* Ca₃Ir₄Si₄ (I4̄3m): r²SCAN, intrinsic part, bands filled at 300 K r²SCAN intrinsic SHC for a spin current polarized along its flow direction 0 ħ/e S/cm, r2SCAN SHC 751 ħ/e S/cm
* Zr3AlC (Cmcm): r²SCAN, intrinsic part, bands filled at 300 K r²SCAN intrinsic SHC for a spin current polarized along its flow direction 28 ħ/e S/cm, r2SCAN SHC -46 ħ/e S/cm
* CaBi₂ (Cmcm): r²SCAN, intrinsic part, bands filled at 300 K r²SCAN intrinsic SHC for a spin current polarized along its flow direction 309 ħ/e S/cm, r2SCAN SHC 398 ħ/e S/cm
* Hf₅Al₃C (P6₃/mcm): r²SCAN, intrinsic part, bands filled at 300 K r²SCAN intrinsic SHC for a spin current polarized along its flow direction 32 ħ/e S/cm, r2SCAN SHC -61 ħ/e S/cm
* Th2Ge (I4/mcm): r²SCAN, intrinsic part, bands filled at 300 K r²SCAN intrinsic SHC for a spin current polarized along its flow direction 230 ħ/e S/cm, r2SCAN SHC -327 ħ/e S/cm
* TaNiOs (P6₃/mmc): r²SCAN, intrinsic part, bands filled at 300 K r²SCAN intrinsic SHC for a spin current polarized along its flow direction 109 ħ/e S/cm, r2SCAN SHC 40 ħ/e S/cm
* half-Heusler HfCoBi (F-43m): r²SCAN, intrinsic part, bands filled at 300 K r²SCAN intrinsic SHC for a spin current polarized along its flow direction 0 ħ/e S/cm, r2SCAN SHC -3 ħ/e S/cm
* Y₄BiSe₂ (Cmcm): r²SCAN, intrinsic part, bands filled at 300 K r²SCAN intrinsic SHC for a spin current polarized along its flow direction 64 ħ/e S/cm, r2SCAN SHC -126 ħ/e S/cm
* La₄GeTe₃ (Cmmm): r²SCAN, intrinsic part, bands filled at 300 K r²SCAN intrinsic SHC for a spin current polarized along its flow direction 24 ħ/e S/cm, r2SCAN SHC -46 ħ/e S/cm
* Ca₅Si₂Bi (I4/mcm): r²SCAN, intrinsic part, bands filled at 300 K (remark: without its moments) r²SCAN intrinsic SHC for a spin current polarized along its flow direction 31 ħ/e S/cm, r2SCAN SHC 16 ħ/e S/cm
* Y₂Ir₃Si (R3̄m): r²SCAN, intrinsic part, bands filled at 300 K r²SCAN intrinsic SHC for a spin current polarized along its flow direction 259 ħ/e S/cm, r2SCAN SHC 362 ħ/e S/cm
* Nb₃Al₂C (P4₁32): r²SCAN, intrinsic part, bands filled at 300 K r²SCAN intrinsic SHC for a spin current polarized along its flow direction 0 ħ/e S/cm, r2SCAN SHC -62 ħ/e S/cm
* NaCl-type lanthanum antimonide: r²SCAN, intrinsic part, bands filled at 300 K r²SCAN intrinsic SHC for a spin current polarized along its flow direction 0 ħ/e S/cm, r2SCAN SHC 8 ħ/e S/cm
* HgGe₂Bi₂ (I4/mmm): r²SCAN, intrinsic part, bands filled at 300 K r²SCAN intrinsic SHC for a spin current polarized along its flow direction 9 ħ/e S/cm, r2SCAN SHC 42 ħ/e S/cm
* V₂WMo (F4̄3m): r²SCAN, intrinsic part, bands filled at 300 K r²SCAN intrinsic SHC for a spin current polarized along its flow direction 0 ħ/e S/cm, r2SCAN SHC -380 ħ/e S/cm
* ScSeS (Cmcm): r²SCAN, intrinsic part, bands filled at 300 K r²SCAN intrinsic SHC for a spin current polarized along its flow direction 11 ħ/e S/cm, r2SCAN SHC -5 ħ/e S/cm
* YTeSe (Cmcm): r²SCAN, intrinsic part, bands filled at 300 K (remark: two meshes differ by 40) r²SCAN intrinsic SHC for a spin current polarized along its flow direction 40 ħ/e S/cm
* V₂B (I4/mcm): r²SCAN, intrinsic part, bands filled at 300 K (remark: two meshes differ by 31) r²SCAN intrinsic SHC for a spin current polarized along its flow direction 37 ħ/e S/cm
* Ba3Bi5 (Fdd2): r²SCAN, intrinsic part, bands filled at 300 K r²SCAN intrinsic SHC for a spin current polarized along its flow direction 242 ħ/e S/cm, r2SCAN SHC 118 ħ/e S/cm
* TiSb₂H (R3m): r²SCAN, intrinsic part, bands filled at 300 K r²SCAN intrinsic SHC for a spin current polarized along its flow direction 44 ħ/e S/cm, r2SCAN SHC -36 ħ/e S/cm
* Y3CBi (Cmmm): r²SCAN, intrinsic part, bands filled at 300 K r²SCAN intrinsic SHC for a spin current polarized along its flow direction 130 ħ/e S/cm, r2SCAN SHC -112 ħ/e S/cm
* Nb4SiTe4 (Pbam): r²SCAN, intrinsic part, bands filled at 300 K r²SCAN intrinsic SHC for a spin current polarized along its flow direction 54 ħ/e S/cm, r2SCAN SHC -5 ħ/e S/cm
* Hf₅Ga₂C₃ (R3̄m): r²SCAN, intrinsic part, bands filled at 300 K r²SCAN intrinsic SHC for a spin current polarized along its flow direction 225 ħ/e S/cm, r2SCAN SHC -481 ħ/e S/cm
* La₃Ni₃Zn (Cmcm): r²SCAN, intrinsic part, bands filled at 300 K r²SCAN intrinsic SHC for a spin current polarized along its flow direction 129 ħ/e S/cm, r2SCAN SHC 166 ħ/e S/cm